PET-MAD-S 1.6 (machine-learned potential) predicts that La2PtPd in R-3m has a formation enthalpy of -1.00 eV/atom. hybrid DFT (HSE06) gives Cd4Zn2S3Te3 in #8 a formation enthalpy of -0.62 eV/atom. DFT (PBEsol) predicts that La6ZnBi2 in #189 has a formation enthalpy of -0.54 eV/atom. DFT (PBEsol) gives TiPt2Al in #123 a formation enthalpy of -0.98 eV/atom. DFT (r2SCAN) gives Co3NiPt4Se16 in #1 (remark: doubtful: it includes the strain energy of another functional's geometry) a formation enthalpy of -0.38 eV/atom. SevenNet-l3i5 (machine-learned potential) predicts that La4PS3 in #139 has a formation enthalpy of -2.07 eV/atom. DFT (r2SCAN) gives Al5As4Sb in Imm2 a formation enthalpy of -0.54 eV/atom. DFT (r2SCAN) predicts that Ni3Fe4Cu in Cmmm has a formation enthalpy of -0.05 eV/atom. rMS-RPBEl predicts that PrB4 (praseodymium tetraboride) in #127 (remark: doubtful: it includes the strain energy of another functional's geometry) has a formation enthalpy of -0.63 eV/atom. r2SCAN+SOC gives SrLa7 in #71 (remark: doubtful: it includes the strain energy of another functional's geometry) a formation enthalpy of 0.04 eV/atom. DFT-LDA gives ordered Zn0.4Cd0.2Hg0.4Se0.4Te0.6 in #1 a formation enthalpy of -0.25 eV/atom. PBEsol+D3(BJ) gives ordered Cd0.25Hg0.75Se0.5S0.5 in #35 (remark: doubtful: it includes the strain energy of another functional's geometry) a formation enthalpy of -0.31 eV/atom.